Computed values

r²SCAN run on tetragonal Ni5Ga2Sb [I4/mmm, #139] (remark: the magnetic order is undecided) finished: net spin moment = 0.05 Bohr magnetons per atom
r²SCAN run on ScZr2Sb [Cmcm] finished: formation energy E_f of the most favorable swap defect between two different elements = 0.40 eV
the study of doping limits (r2SCAN+rVV10, against HSE06's band edges) run on orthorhombic Tb2TeSe2 [Immm, #71] finished: E_CBM − E_pin for n-type doping = -0.61 eV, p-type doping limit relative to the valence band maximum = 0.61 eV
the study of adsorption in HSE06+D4 (starting from r2SCAN's structures) run on monoclinic Sr2MnSn2O8(100) [C2/m, #12] finished: E_ads of CO (HSE06+D4) = -0.49 eV